When ZrO2 (P42/nmc, #137) is calculated with HSE06, the computed energy band gap is 5.7 eV. In the lab, it shows a band gap of 5.8 eV (tetragonal).
We ran r2SCANh on Cu2Ti5O11 (P-1) and found that its computed energy band gap is 2.1 eV.
When Ca4Ni3O10 (P21/c) is calculated with r2SCAN, the computed energy band gap is 1.0 eV.
When Cd2Sn2Sb3As (C2, #5) is calculated with r2SCAN+rVV10, the computed energy band gap is 0.0 eV.